Relaxed structures from a DFT study of these cases:
- tris(acetylacetonato)ruthenium adsorbed on bare C54-TiSi2(001)
- the reaction Ru(acac)3 → C15H20O6Ru* + H* (by C-H scission; Ru(acac)3 = tris(acetylacetonato)ruthenium) on bare C54-TiSi2(001)

They can include metastable forms and reference structures, such as a clean host or a free molecule. Learned potentials proposed many of the starting structures, and made any amorphous part.

A slab (C15H21O6RuSi64Ti32), relaxed in r2SCAN+rVV10 with the first 48 atoms held:
139
Lattice="12.5473 0 0 -1.763 12.492 0 0 0 30" pbc="T T F"
Si 4.962 0.254 6
Ti 2.242 0.781 6
Si 12.07 1.307 6
Si 9.447 1.816 6
Ti 6.727 2.342 6
Si 4.008 2.869 6
Si 1.384 3.377 6
Ti 11.212 3.904 6
Si 8.493 4.43 6
Si 5.869 4.939 6
Ti 3.15 5.465 6
Si 0.43 5.992 6
Si 10.354 6.5 6
Ti 7.634 7.027 6
Si 4.915 7.553 6
Si 2.292 8.062 6
Ti -0.428 8.588 6
Si 9.4 9.115 6
Si 6.776 9.623 6
Ti 4.057 10.15 6
Si 1.338 10.676 6
Si -1.286 11.184 6
Ti 8.542 11.711 6
Si 5.822 12.238 6
Ti 0 0 8.127
Si 9.828 0.527 8.127
Si 7.204 1.035 8.127
Ti 4.485 1.562 8.127
Si 1.765 2.088 8.127
Si 11.689 2.596 8.127
Ti 8.97 3.123 8.127
Si 6.25 3.65 8.127
Si 3.627 4.158 8.127
Ti 0.907 4.684 8.127
Si 10.735 5.211 8.127
Si 8.112 5.719 8.127
Ti 5.392 6.246 8.127
Si 2.673 6.773 8.127
Si 0.049 7.281 8.127
Ti 9.877 7.808 8.127
Si 7.158 8.334 8.127
Si 4.534 8.842 8.127
Ti 1.814 9.369 8.127
Si -0.905 9.896 8.127
Si 9.019 10.404 8.127
Ti 6.299 10.93 8.127
Si 3.58 11.457 8.127
Si 0.956 11.965 8.127
Si 3.546 0.529 10.238
Si 4.438 5.241 10.25
Si 6.334 7.296 10.246
Ti 8.097 9.365 10.226
Si 5.382 9.87 10.237
Ti 0.031 10.926 10.24
Ti 6.279 0.01 10.314
Si 0.944 1.004 10.349
Ti 10.758 1.545 10.328
Si 8.073 2.1 10.299
Si 5.402 2.588 10.251
Si -0.052 3.642 10.344
Si 9.908 4.181 10.29
Ti 7.152 4.709 10.272
Si 1.816 5.725 10.274
Ti -0.872 6.239 10.251
Si 8.932 6.787 10.314
Ti 3.588 7.821 10.284
Si 0.873 8.366 10.27
Si 10.81 8.825 10.265
Si 2.761 10.398 10.259
Si 9.837 11.452 10.287
Si 7.266 11.94 10.333
Ti 2.688 3.134 10.384
Ti 4.977 3.941 12.328
Si 6.623 6.103 12.336
Si 11.167 7.557 12.346
Si 5.083 11.033 12.311
Ti 2.296 11.732 12.344
Si 5.689 1.433 12.386
Si 10.07 3.016 12.438
Si 7.588 3.324 12.366
Si -0.394 4.949 12.399
Si 4.02 6.416 12.38
Ti 1.338 7.065 12.372
Si 8.529 8.13 12.393
Ti 5.831 8.579 12.385
Si 3.076 9.201 12.401
Si 0.527 9.668 12.398
Ti 10.364 10.097 12.405
Si 7.706 10.564 12.417
Si -0.37 12.132 12.443
Si 11.424 0.095 12.547
Ti 8.502 0.775 12.531
Si 3.141 1.661 12.464
Ti 0.415 2.303 12.634
Si 2.229 4.599 12.565
Ti 9.384 5.512 12.619
O 2.302 2.234 13.895
Ru 10.636 1.548 14.208
H 4.695 3.276 14.318
C 2.502 3.619 14.315
O -0.242 2.765 14.416
O 8.957 0.385 14.476
O 9.224 5.601 14.515
C 3.899 3.775 14.908
H 4.147 4.825 15.07
H 5.594 10.514 15.114
H 7.632 7.651 15.158
H 4.903 12.127 15.165
C 1.506 3.98 15.35
C 0.234 3.542 15.413
O 9.326 2.92 15.521
C 7.018 12.061 15.487
C 8.492 5.744 15.577
C 5.648 11.479 15.628
O 11.55 0.664 15.877
H 6.749 1.885 15.873
H 3.969 3.247 15.866
C 8.19 7.157 15.963
C 8.303 3.304 16.11
H 11.005 4.475 16.127
H 1.842 4.649 16.133
H 9.128 7.711 16.062
C 7.982 4.688 16.296
C 7.986 11.706 16.402
C 11.852 3.909 16.515
C 9.308 12.198 16.533
C 7.35 2.291 16.694
H 5.405 11.322 16.678
H 7.627 7.217 16.892
H 11.447 3.016 16.993
H 10.89 10.865 16.994
H 7.905 1.464 17.14
H 7.268 4.93 17.074
H 7.677 10.967 17.13
H -0.162 4.503 17.256
H 6.671 2.728 17.426
C 10.227 11.551 17.53
H -1.692 12.309 17.995
H 9.69 10.985 18.289

A slab (C15H21O6RuSi64Ti32), relaxed in r2SCAN+rVV10 with the first 48 atoms held:
139
Lattice="12.5473 0 0 -1.763 12.492 0 0 0 30" pbc="T T F"
Si 4.962 0.254 6
Ti 2.242 0.781 6
Si 12.07 1.307 6
Si 9.447 1.816 6
Ti 6.727 2.342 6
Si 4.008 2.869 6
Si 1.384 3.377 6
Ti 11.212 3.904 6
Si 8.493 4.43 6
Si 5.869 4.939 6
Ti 3.15 5.465 6
Si 0.43 5.992 6
Si 10.354 6.5 6
Ti 7.634 7.027 6
Si 4.915 7.553 6
Si 2.292 8.062 6
Ti -0.428 8.588 6
Si 9.4 9.115 6
Si 6.776 9.623 6
Ti 4.057 10.15 6
Si 1.338 10.676 6
Si -1.286 11.184 6
Ti 8.542 11.711 6
Si 5.822 12.238 6
Ti 0 0 8.127
Si 9.828 0.527 8.127
Si 7.204 1.035 8.127
Ti 4.485 1.562 8.127
Si 1.765 2.088 8.127
Si 11.689 2.596 8.127
Ti 8.97 3.123 8.127
Si 6.25 3.65 8.127
Si 3.627 4.158 8.127
Ti 0.907 4.684 8.127
Si 10.735 5.211 8.127
Si 8.112 5.719 8.127
Ti 5.392 6.246 8.127
Si 2.673 6.773 8.127
Si 0.049 7.281 8.127
Ti 9.877 7.808 8.127
Si 7.158 8.334 8.127
Si 4.534 8.842 8.127
Ti 1.814 9.369 8.127
Si -0.905 9.896 8.127
Si 9.019 10.404 8.127
Ti 6.299 10.93 8.127
Si 3.58 11.457 8.127
Si 0.956 11.965 8.127
Si 3.545 0.553 10.249
Si 9.883 4.181 10.247
Ti -0.878 6.238 10.245
Si 9.869 11.411 10.248
Ti 4.521 12.488 10.224
Si 0.924 1.027 10.262
Ti 10.769 1.544 10.333
Si 8.053 2.087 10.256
Si 5.427 2.55 10.266
Ti 2.683 3.151 10.323
Si -0.057 3.701 10.319
Ti 7.164 4.698 10.299
Si 4.438 5.183 10.289
Si 8.927 6.778 10.258
Si 6.323 7.32 10.306
Ti 3.611 7.824 10.316
Si 0.895 8.317 10.3
Si 10.842 8.786 10.266
Ti 8.099 9.366 10.281
Si 5.347 9.921 10.338
Si 2.75 10.413 10.268
Ti 0.018 10.933 10.261
Si 7.236 11.944 10.255
Si 1.873 5.723 10.401
Si 3.029 1.706 12.341
Si 8.652 7.986 12.349
Si 0.592 9.653 12.339
Ti 8.568 0.775 12.365
Si 5.883 1.232 12.4
Ti 0.249 2.25 12.376
Si 10.192 3.041 12.36
Si 7.692 3.253 12.369
Ti 5.065 3.841 12.409
Ti 9.402 5.472 12.401
Si 6.802 6.136 12.426
Si 4.396 6.478 12.35
Si 11.256 7.464 12.406
Ti 10.375 10.063 12.365
Si 7.498 10.747 12.359
Si 4.889 11.311 12.441
Ti 2.243 11.768 12.378
Si -0.535 12.284 12.375
Si 9.474 12.464 12.396
Si -0.431 5.099 12.518
Si 3.203 9.294 12.458
Si 1.879 4.165 12.617
Ti 1.437 7.16 12.606
Ti 5.803 8.632 12.634
O 3.203 6.272 13.622
C 2.893 4.873 14.156
C 4.159 4.093 14.424
Ru 3.601 8.247 14.537
H 3.908 3.038 14.571
O 1.593 7.946 14.711
O 5.662 8.521 14.674
H -0.906 7.689 15.088
H 1.074 5.501 15.191
H 8.282 8.323 15.175
H 7.771 10.003 15.159
O 3.657 10.085 15.325
H 4.569 0.192 15.426
H 6.022 2.526 15.435
C 5.159 4.539 15.37
C 2.039 5.033 15.399
C 0.913 8.743 15.483
O 5.359 5.718 15.668
C 7.704 9.071 15.729
H 1.853 4.034 15.797
C 6.28 8.636 15.822
C 2.608 10.603 15.824
C -0.421 8.222 15.909
C 6.028 3.461 15.999
C 1.35 9.977 15.952
H 7.05 3.828 16.099
H 2.571 5.625 16.147
H -1.069 9.018 16.273
C 2.777 12.017 16.298
H 0.612 10.537 16.511
O 3.496 7.682 16.614
H -0.267 7.5 16.717
H 8.142 9.206 16.714
H 3.737 12.126 16.802
H 1.966 12.337 16.95
H 5.644 3.26 17.004
C 5.74 8.361 17.058
C 4.472 7.818 17.388
H 6.426 8.472 17.887
H 4.554 6.251 18.8
C 4.28 7.31 18.791
H 3.233 7.391 19.076
H 4.913 7.826 19.512

A slab (C15H21O6RuSi64Ti32), relaxed in r2SCAN+rVV10 with the first 48 atoms held:
139
Lattice="12.5473 0 0 -1.763 12.492 0 0 0 30" pbc="T T F"
Si 4.962 0.254 6
Ti 2.242 0.781 6
Si 12.07 1.307 6
Si 9.447 1.816 6
Ti 6.727 2.342 6
Si 4.008 2.869 6
Si 1.384 3.377 6
Ti 11.212 3.904 6
Si 8.493 4.43 6
Si 5.869 4.939 6
Ti 3.15 5.465 6
Si 0.43 5.992 6
Si 10.354 6.5 6
Ti 7.634 7.027 6
Si 4.915 7.553 6
Si 2.292 8.062 6
Ti -0.428 8.588 6
Si 9.4 9.115 6
Si 6.776 9.623 6
Ti 4.057 10.15 6
Si 1.338 10.676 6
Si -1.286 11.184 6
Ti 8.542 11.711 6
Si 5.822 12.238 6
Ti 0 0 8.127
Si 9.828 0.527 8.127
Si 7.204 1.035 8.127
Ti 4.485 1.562 8.127
Si 1.765 2.088 8.127
Si 11.689 2.596 8.127
Ti 8.97 3.123 8.127
Si 6.25 3.65 8.127
Si 3.627 4.158 8.127
Ti 0.907 4.684 8.127
Si 10.735 5.211 8.127
Si 8.112 5.719 8.127
Ti 5.392 6.246 8.127
Si 2.673 6.773 8.127
Si 0.049 7.281 8.127
Ti 9.877 7.808 8.127
Si 7.158 8.334 8.127
Si 4.534 8.842 8.127
Ti 1.814 9.369 8.127
Si -0.905 9.896 8.127
Si 9.019 10.404 8.127
Ti 6.299 10.93 8.127
Si 3.58 11.457 8.127
Si 0.956 11.965 8.127
Si 9.884 4.18 10.246
Ti -0.877 6.237 10.245
Si 9.869 11.409 10.249
Ti 4.521 12.489 10.224
Si 3.545 0.554 10.25
Si 0.925 1.024 10.265
Ti 10.771 1.543 10.334
Si 8.053 2.087 10.256
Si 5.428 2.55 10.265
Ti 2.685 3.152 10.322
Si -0.056 3.7 10.32
Ti 7.164 4.698 10.299
Si 4.437 5.184 10.288
Si 8.929 6.778 10.258
Si 6.323 7.319 10.305
Ti 3.61 7.826 10.316
Si 0.894 8.321 10.304
Si 10.843 8.785 10.266
Ti 8.098 9.366 10.28
Si 5.347 9.922 10.338
Si 2.75 10.414 10.268
Ti 0.018 10.933 10.257
Si 7.237 11.944 10.254
Si 1.871 5.724 10.402
Si 3.022 1.707 12.344
Si 8.65 7.984 12.349
Si 0.59 9.668 12.345
Ti 8.568 0.775 12.365
Si 5.888 1.234 12.402
Ti 0.249 2.246 12.378
Si 10.192 3.04 12.359
Si 7.69 3.252 12.367
Ti 5.058 3.839 12.406
Ti 9.402 5.47 12.4
Si 6.799 6.136 12.424
Si 4.396 6.478 12.35
Si 11.254 7.461 12.407
Ti 10.375 10.059 12.367
Si 7.494 10.746 12.359
Si 4.89 11.311 12.441
Ti 2.247 11.772 12.379
Si -0.53 12.272 12.379
Si 9.475 12.462 12.396
Si -0.427 5.092 12.517
Si 3.2 9.295 12.459
Si 1.887 4.154 12.618
Ti 1.434 7.163 12.609
Ti 5.802 8.632 12.633
O 3.202 6.268 13.621
C 2.897 4.868 14.156
C 4.165 4.092 14.427
Ru 3.59 8.244 14.535
H 3.916 3.037 14.58
O 1.583 7.934 14.709
O 5.651 8.525 14.673
H -0.941 7.716 15.072
H 1.075 5.491 15.187
H 8.271 8.318 15.18
H 7.766 9.999 15.155
O 3.636 10.082 15.328
H 4.486 0.19 15.441
C 5.171 4.546 15.363
C 2.04 5.025 15.397
H 6.011 2.522 15.452
C 0.899 8.724 15.486
O 5.373 5.726 15.653
C 7.694 9.07 15.729
H 1.855 4.024 15.793
C 6.269 8.639 15.821
C 2.584 10.592 15.828
C -0.428 8.191 15.912
C 6.051 3.473 15.987
H 7.081 3.828 16.033
C 1.33 9.959 15.957
H 2.569 5.616 16.148
H -1.058 8.966 16.345
C 2.743 12.006 16.306
H 0.59 10.513 16.519
O 3.488 7.676 16.611
H -0.261 7.413 16.665
H 8.13 9.209 16.715
H 3.718 12.131 16.776
H 5.709 3.31 17.014
H 1.949 12.302 16.99
C 5.727 8.369 17.058
C 4.46 7.825 17.388
H 6.412 8.484 17.887
H 4.559 6.281 18.828
C 4.265 7.334 18.797
H 3.214 7.401 19.071
H 4.881 7.876 19.513

A slab (C15H21O6RuSi64Ti32, net moment 1.6 μB), relaxed in r2SCAN+rVV10 with the first 48 atoms held:
139
Lattice="12.5473 0 0 -1.763 12.492 0 0 0 30" pbc="T T F"
Si 4.962 0.254 6
Ti 2.242 0.781 6
Si 12.07 1.307 6
Si 9.447 1.816 6
Ti 6.727 2.342 6
Si 4.008 2.869 6
Si 1.384 3.377 6
Ti 11.212 3.904 6
Si 8.493 4.43 6
Si 5.869 4.939 6
Ti 3.15 5.465 6
Si 0.43 5.992 6
Si 10.354 6.5 6
Ti 7.634 7.027 6
Si 4.915 7.553 6
Si 2.292 8.062 6
Ti -0.428 8.588 6
Si 9.4 9.115 6
Si 6.776 9.623 6
Ti 4.057 10.15 6
Si 1.338 10.676 6
Si -1.286 11.184 6
Ti 8.542 11.711 6
Si 5.822 12.238 6
Ti 0 0 8.127
Si 9.828 0.527 8.127
Si 7.204 1.035 8.127
Ti 4.485 1.562 8.127
Si 1.765 2.088 8.127
Si 11.689 2.596 8.127
Ti 8.97 3.123 8.127
Si 6.25 3.65 8.127
Si 3.627 4.158 8.127
Ti 0.907 4.684 8.127
Si 10.735 5.211 8.127
Si 8.112 5.719 8.127
Ti 5.392 6.246 8.127
Si 2.673 6.773 8.127
Si 0.049 7.281 8.127
Ti 9.877 7.808 8.127
Si 7.158 8.334 8.127
Si 4.534 8.842 8.127
Ti 1.814 9.369 8.127
Si -0.905 9.896 8.127
Si 9.019 10.404 8.127
Ti 6.299 10.93 8.127
Si 3.58 11.457 8.127
Si 0.956 11.965 8.127
Si 5.392 2.644 10.238
Ti 2.683 3.138 10.25
Si 9.909 4.161 10.249
Ti -0.879 6.229 10.212
Si 8.965 6.747 10.243
Si 5.377 9.896 10.238
Si 7.215 11.975 10.225
Ti 6.274 0.013 10.342
Si 3.54 0.563 10.303
Si 0.93 1.029 10.271
Ti 10.763 1.554 10.306
Si 8.028 2.123 10.26
Si -0.033 3.679 10.28
Ti 7.183 4.692 10.286
Si 4.443 5.216 10.254
Si 1.849 5.709 10.323
Si 6.331 7.254 10.253
Ti 3.604 7.81 10.286
Si 0.881 8.331 10.332
Si 10.831 8.811 10.325
Ti 8.09 9.352 10.324
Si 2.721 10.424 10.273
Si 9.884 11.418 10.314
Ti 0.028 10.942 10.414
Ti 8.518 0.807 12.332
Si 5.77 1.536 12.323
Si 4.135 6.428 12.344
Si 8.628 7.875 12.346
Ti 5.865 8.577 12.322
Si 3.019 9.207 12.343
Si 7.636 10.891 12.307
Si 11.355 0.154 12.394
Si 3.124 1.882 12.415
Ti 0.41 2.362 12.377
Si 10.238 2.97 12.363
Si 7.697 3.328 12.408
Ti 4.929 3.934 12.4
Si 2.205 4.356 12.437
Si -0.373 4.988 12.383
Ti 9.43 5.447 12.386
Si 6.698 6.074 12.403
Si 11.28 7.455 12.355
Si 5.095 11.012 12.35
Ti 2.382 11.771 12.512
Ti 1.396 7.01 12.563
Si 0.37 9.502 12.579
Ti 10.304 10.059 12.624
Si -0.392 12.42 12.558
O -0.114 12.033 14.307
O 2.642 12.024 14.356
O 10.104 10.15 14.68
Ru -0.398 9.956 14.786
H 0.333 1.998 14.881
H 7.781 8.979 14.907
H 7.418 10.701 14.926
C 1.413 7.267 15.022
H 2.014 6.375 15.182
C 1.805 0.477 15.291
C 0.022 7.112 15.304
O -0.825 8.055 15.312
C 2.092 8.505 15.265
O 1.553 9.644 15.267
H 0.13 4.959 15.436
H 4.04 7.572 15.353
H 4.046 9.363 15.371
C 4.261 0.147 15.488
H 11.031 5.639 15.534
C 7.884 9.895 15.502
H 12.258 0.587 15.723
H 6.23 0.921 15.694
C 0.586 1.238 15.652
C 3.528 8.465 15.712
C 9.332 10.169 15.735
C -0.472 5.787 15.809
C 3.029 0.672 15.893
C 5.512 0.333 16.28
H 7.35 9.78 16.443
H 4.216 11.855 16.472
H 0.722 1.788 16.584
H 3.039 1.313 16.768
H 3.542 8.456 16.807
H -0.408 5.801 16.903
O -0.427 10.428 16.861
C 9.753 10.438 17.027
H 5.329 0.836 17.228
C -1.481 10.63 17.515
H 8.96 10.506 17.76
C -1.3 11.111 18.93
H -0.951 12.147 18.904
H -0.523 10.524 19.418
H 10.327 11.069 19.51

A slab (C15H21O6RuSi64Ti32), relaxed in r2SCAN+rVV10 with the first 48 atoms held:
139
Lattice="12.5473 0 0 -1.763 12.492 0 0 0 30" pbc="T T F"
Si 4.962 0.254 6
Ti 2.242 0.781 6
Si 12.07 1.307 6
Si 9.447 1.816 6
Ti 6.727 2.342 6
Si 4.008 2.869 6
Si 1.384 3.377 6
Ti 11.212 3.904 6
Si 8.493 4.43 6
Si 5.869 4.939 6
Ti 3.15 5.465 6
Si 0.43 5.992 6
Si 10.354 6.5 6
Ti 7.634 7.027 6
Si 4.915 7.553 6
Si 2.292 8.062 6
Ti -0.428 8.588 6
Si 9.4 9.115 6
Si 6.776 9.623 6
Ti 4.057 10.15 6
Si 1.338 10.676 6
Si -1.286 11.184 6
Ti 8.542 11.711 6
Si 5.822 12.238 6
Ti 0 0 8.127
Si 9.828 0.527 8.127
Si 7.204 1.035 8.127
Ti 4.485 1.562 8.127
Si 1.765 2.088 8.127
Si 11.689 2.596 8.127
Ti 8.97 3.123 8.127
Si 6.25 3.65 8.127
Si 3.627 4.158 8.127
Ti 0.907 4.684 8.127
Si 10.735 5.211 8.127
Si 8.112 5.719 8.127
Ti 5.392 6.246 8.127
Si 2.673 6.773 8.127
Si 0.049 7.281 8.127
Ti 9.877 7.808 8.127
Si 7.158 8.334 8.127
Si 4.534 8.842 8.127
Ti 1.814 9.369 8.127
Si -0.905 9.896 8.127
Si 9.019 10.404 8.127
Ti 6.299 10.93 8.127
Si 3.58 11.457 8.127
Si 0.956 11.965 8.127
Si 0.907 1.058 10.238
Si 8.16 2.044 10.223
Si 5.275 2.707 10.22
Ti -0.882 6.257 10.241
Si 9.876 11.426 10.242
Ti 6.255 0.015 10.316
Ti 10.752 1.586 10.318
Ti 2.674 3.15 10.283
Si -0.066 3.712 10.26
Si 9.882 4.225 10.269
Ti 7.177 4.682 10.317
Si 4.451 5.232 10.292
Si 1.864 5.671 10.277
Si 8.917 6.807 10.263
Si 6.334 7.26 10.261
Ti 3.617 7.801 10.289
Si 0.923 8.292 10.26
Si 10.835 8.792 10.255
Ti 8.082 9.352 10.257
Si 5.388 9.919 10.308
Si 2.749 10.403 10.274
Ti 0.034 10.912 10.309
Si 7.228 11.891 10.345
Si 3.568 0.587 10.389
Si 6.589 2.035 12.032
Ti 0.156 2.328 12.342
Ti 10.548 10.14 12.343
Si -0.541 12.416 12.342
Si 11.293 0.039 12.388
Ti 8.734 0.784 12.433
Si 10.013 3.076 12.392
Si 1.949 4.368 12.416
Si -0.499 5.007 12.426
Ti 9.437 5.604 12.416
Si 6.63 6.107 12.41
Si 4.126 6.433 12.408
Ti 1.461 6.973 12.395
Si 11.333 7.532 12.416
Si 8.745 8.143 12.376
Ti 5.848 8.587 12.429
Si 3.103 9.18 12.384
Si 0.616 9.407 12.396
Si 4.729 11.151 12.434
Si 2.71 1.914 12.47
Ti 4.949 3.94 12.504
Si 8 10.562 12.473
Ti 2.187 11.712 12.497
Si 7.612 3.993 12.908
O 5.877 11.756 13.735
O 4.266 0.454 13.916
C 6.864 10.706 14.123
C 3.615 1.707 14.185
C 4.562 2.837 14.526
C 6.179 9.428 14.555
H 4.018 3.742 14.824
H 6.916 8.683 14.86
H 8.261 12.192 14.882
H 1.925 0.711 15.134
Ru 4.06 12.048 15.084
C 4.917 9.218 15.153
O 3.901 9.996 15.178
C 7.813 11.243 15.192
C 2.568 1.58 15.295
H 1.95 2.482 15.301
C 5.705 2.616 15.32
H 8.63 10.528 15.317
O 6.311 1.508 15.466
H 5.444 7.162 15.615
H 3.698 7.514 15.594
H 5.905 4.719 15.802
C 4.683 7.904 15.853
H 7.384 3.752 16.016
C 6.297 3.751 16.111
H 7.295 11.383 16.135
H 3.055 1.484 16.266
O 2.473 11.931 16.265
O 5.334 11.677 16.572
H 4.689 8.095 16.932
H 6.055 3.581 17.165
H 0.642 10.475 17.53
C 2.504 11.494 17.46
C 4.969 11.39 17.764
H 0.54 12.178 17.945
C 1.148 11.28 18.068
C 3.658 11.239 18.211
H 6.766 10.409 18.37
C 6.112 11.21 18.723
H 6.708 12.125 18.748
H 1.208 11.021 19.123
H 3.52 10.941 19.241
H 5.771 10.977 19.729

A slab (C15H21O6RuSi64Ti32), relaxed in r2SCAN+rVV10 with the first 48 atoms held:
139
Lattice="12.5473 0 0 -1.763 12.492 0 0 0 30" pbc="T T F"
Si 4.962 0.254 6
Ti 2.242 0.781 6
Si 12.07 1.307 6
Si 9.447 1.816 6
Ti 6.727 2.342 6
Si 4.008 2.869 6
Si 1.384 3.377 6
Ti 11.212 3.904 6
Si 8.493 4.43 6
Si 5.869 4.939 6
Ti 3.15 5.465 6
Si 0.43 5.992 6
Si 10.354 6.5 6
Ti 7.634 7.027 6
Si 4.915 7.553 6
Si 2.292 8.062 6
Ti -0.428 8.588 6
Si 9.4 9.115 6
Si 6.776 9.623 6
Ti 4.057 10.15 6
Si 1.338 10.676 6
Si -1.286 11.184 6
Ti 8.542 11.711 6
Si 5.822 12.238 6
Ti 0 0 8.127
Si 9.828 0.527 8.127
Si 7.204 1.035 8.127
Ti 4.485 1.562 8.127
Si 1.765 2.088 8.127
Si 11.689 2.596 8.127
Ti 8.97 3.123 8.127
Si 6.25 3.65 8.127
Si 3.627 4.158 8.127
Ti 0.907 4.684 8.127
Si 10.735 5.211 8.127
Si 8.112 5.719 8.127
Ti 5.392 6.246 8.127
Si 2.673 6.773 8.127
Si 0.049 7.281 8.127
Ti 9.877 7.808 8.127
Si 7.158 8.334 8.127
Si 4.534 8.842 8.127
Ti 1.814 9.369 8.127
Si -0.905 9.896 8.127
Si 9.019 10.404 8.127
Ti 6.299 10.93 8.127
Si 3.58 11.457 8.127
Si 0.956 11.965 8.127
Si 5.4 2.604 10.23
Ti 2.688 3.124 10.237
Ti 8.106 9.369 10.239
Ti 6.288 0.003 10.318
Si 3.56 0.526 10.315
Si 0.922 1.054 10.259
Ti 10.748 1.563 10.34
Si 8.058 2.088 10.276
Si -0.048 3.695 10.286
Si 9.877 4.198 10.255
Ti 7.172 4.698 10.303
Si 4.443 5.225 10.256
Si 1.841 5.706 10.309
Ti 11.654 6.246 10.251
Si 8.924 6.82 10.287
Si 6.331 7.293 10.281
Si 0.892 8.31 10.275
Si 10.832 8.803 10.282
Si 5.379 9.86 10.251
Si 2.728 10.408 10.295
Ti 0.03 10.933 10.327
Si 9.882 11.428 10.253
Si 7.245 11.911 10.292
Ti 3.593 7.802 10.363
Si 5.798 1.486 12.334
Ti 4.952 3.903 12.348
Si 5.057 11.045 12.303
Si 11.238 0.042 12.38
Ti 8.577 0.755 12.385
Si 3.158 1.874 12.379
Ti 0.411 2.385 12.382
Si 10.256 3.09 12.377
Si 7.695 3.272 12.398
Si 2.283 4.378 12.401
Si -0.434 4.988 12.434
Ti 9.33 5.512 12.395
Si 6.574 6.064 12.38
Si 11.163 7.494 12.409
Si 8.546 8.175 12.442
Si 0.638 9.502 12.368
Ti 10.414 10.119 12.391
Si -0.502 12.412 12.37
Si 4.046 6.368 12.481
Ti 1.316 7.007 12.506
Ti 5.859 8.606 12.473
Si 3.232 9.233 12.477
Si 7.689 10.57 12.46
Ti 2.301 11.69 12.577
O 4.064 8.593 13.993
C 3.673 7.184 14.264
H 9.036 0.165 14.533
C 2.205 7.08 14.61
O 2.453 11.839 14.601
H 1.895 6.038 14.732
H 8.352 1.772 15.043
H 2.536 1.231 15.05
C 4.548 0.504 15.156
C 8.373 0.7 15.246
H 4.423 5.429 15.196
H 5.598 6.751 15.188
C 7.009 0.074 15.261
C 5.86 0.91 15.306
C 4.54 6.515 15.317
O 5.228 11.3 15.317
C 1.509 7.945 15.485
Ru 3.567 10.153 15.503
H 6.027 1.944 15.587
H -0.147 6.55 15.627
C 3.421 1.322 15.679
H 3.691 2.373 15.786
H -0.579 8.263 15.805
O 1.869 9.101 15.858
C 0.175 7.507 16.033
H 8.883 0.532 16.2
H 4.23 6.784 16.325
O 4.758 8.991 16.565
H 3.171 0.915 16.665
H 0.253 7.441 17.121
O 3.042 11.275 17.058
H 7.076 8.455 17.674
C 5.101 9.246 17.767
H 5.869 7.306 18.227
C 3.564 11.157 18.217
C 6.184 8.35 18.296
C 4.555 10.243 18.583
H 4.97 0.66 18.875
C 3.03 12.133 19.226
H 6.438 8.58 19.329
H 1.949 12.006 19.319
H 4.926 10.303 19.596
H 3.49 12.007 20.204
